Calculated properties

Formula & Space group & Theory & Remark & net magnetization [μB per atom] \\
\hline
GeSSb$_{4}$Te$_{6}$ & P$\bar{3}$m1 & rev-vdW-DF2 & - & 0.0 \\
Cd$_{3}$Mn$_{5}$O$_{8}$ & I$\bar{4}$3m & r2SCAN+U & - & 0.0 \\
CaMg2As2 & P-3m1 & DFT-HSE06 & - & 0.0 \\
Mg$_{2}$S$_{5}$V$_{3}$ & C2/c & DFT-r2SCAN & - & 0.0 \\
H$_{6}$IrLiMg & F$\bar{4}$3m & DFT-r2SCAN & - & 0.0 \\
CoFPZn & I4/mmm & r2SCAN+rVV10 & the magnetic order is undecided & 0.0 \\
Li$_{3}$Mn$_{2}$N$_{6}$YZr$_{2}$ & Cm & DFT-r2SCAN & - & 0.0 \\
Ni$_{2}$O$_{5}$Y$_{2}$ & P$\bar{1}$ & r2SCAN+U & - & 0.0 \\
Ag3B2 & P4/mbm & DFT-r2SCAN & - & 0.0 \\
Ga$_{3}$LaO$_{6}$ & C2/c & DFT-r2SCAN & - & 0.0 \\
Au$_{2}$Mn$_{2}$O$_{5}$ & C2/m & r2SCAN+U & - & 0.0 \\
Ag3RuS8 & P21/c & optB86b-vdW & - & 0.0 \\
FeLiO$_{4}$ & P4$_{2}$/n & r2SCAN+U & - & 0.0 \\
V3O5F & Pmn21 & r2SCAN+U & - & 0.4 \\
Au$_{3}$P$_{2}$Y & C2/c & r2SCAN+rVV10 & - & 0.0 \\
Bi$_{3}$Co & P2$_{1}$/c & r2SCAN+rVV10 & - & 0.0 \\
AgF$_{5}$Fe & P$\bar{1}$ & r2SCAN+U & - & 0.0 \\
CdI$_{6}$Rb$_{2}$Sr & I4/m & r2SCAN+rVV10 & - & 0.0 \\
As$_{4}$HfNi$_{4}$ & Imm2 & r2SCAN+rVV10 & - & 0.0 \\
Fe$_{2}$O$_{4}$Pb & P1 & DFT-HSE06 & - & 0.0 \\
Ge$_{3}$Ti & P2$_{1}$/m & DFT-r2SCAN & - & 0.0 \\
B$_{2}$CaHfO$_{6}$ & R3 & PBE0 & - & 0.0 \\
AuCaGaO$_{4}$ & C2/c & DFT-r2SCAN & - & 0.0 \\
Ce$_{3}$HfO$_{8}$ & Pm$\bar{3}$m & DFT-r2SCAN & - & 0.0 \\
Co$_{3}$Ta & P6$_{3}$/mmc & DFT-r2SCAN & - & 0.0 \\
Ba$_{2}$BiGe$_{2}$ & P2$_{1}$/m & DFT-r2SCAN & - & 0.0 \\
Ge$_{3}$Si & P3m1 & DFT-r2SCAN & - & 0.0 \\
AlF$_{7}$Mn & C2 & r2SCAN+U & the magnetic order is undecided & 0.3 \\
In$_{2}$Mg$_{3}$O$_{12}$Si$_{3}$ & Ia$\bar{3}$d & DFT-r2SCAN & - & 0.0 \\
BaTh3ON4 & R3m & DFT-r2SCAN & - & 0.0 \\
RuSi$_{3}$W$_{2}$ & P3 & DFT-r2SCAN & - & 0.0 \\
AuMnSi$_{2}$ & Pmma & DFT-r2SCAN & - & 0.0 \\